DFT results

unsupported 6-cation-layer (001) slab cleaved from ferroelectric o-Hf₀.₅Zr₀.₅O₂ (Pca21), polar axis c, Hf and Zr in alternate planes, with 2 HCl taken up on each face per 26 Å² cell, faces named by its polarization as cut / HSE06 on r²SCAN+rVV10 geometries (remark: not checked against measurements; the film left that phase as it relaxed, and what it became depends on the search) / slab energy in excess of the bulk crystal and free HCl at 0 K, divided by the total area of both surfaces: -0.071 J m⁻² / energy with respect to the bulk monoclinic (P21/c) phase and isolated HCl at 0 K: 47.6 meV per cation
TiN(100) (clean surface), reaction Ru(C6H6)(chd) → Ru(chd)* + C6H6* (Ru(C6H6)(chd) = (benzene)(1,3-cyclohexadiene)ruthenium) at a full inhibitor layer of aniline (bound by aniline → C6H6N* + ½ H2; 4.5 per nm²), less one molecule per cell,, 1.78 nm² cell / rev-vdW-DF2//r²SCAN+rVV10 (remark: not checked against measurements; from a constrained structure, not a true saddle; its electronic state is in doubt) / reaction barrier from the adsorbed state: 3.29 eV
amorphous Al2O3, reaction Al-O + CH3OH → Al-OCH3 + H-O of one molecule with one Al-O bond, at one 1.91 Å bond picked as typical, with the attacked Al bonded to 5 O, and the leaving O to 4 Al at angles of 91°, 92° and 156° to the bond / transition-state theory on r²SCAN+rVV10 (remark: not checked against measurements; a learned potential made the glass; other bonds change too; may be several orders of magnitude too high; the search is unsure in glasses with a metal; the attacked bond doesn't fully break; includes a lasting rearrangement of the glass; no tunnelling or back reaction) / decadic logarithm of the rate in s⁻¹, normalised per bond, with the dissolved molecules in equilibrium with 1 bar of gas at 25 °C: -69.3
Mg-doped Σ11 (113)[11̄0] symmetric tilt grain boundary in fcc Al, one solute atom per 0.93 nm² / r2SCAN (remark: only its sign was checked against measurements) / Rice-Wang strengthening energy per solute atom (positive = strengthening, negative = embrittling), solute in its most stable site on either fracture surface: -0.24 eV / solute-induced change in work of separation, with the solute at its most stable site on either fracture surface: -0.04 J m⁻²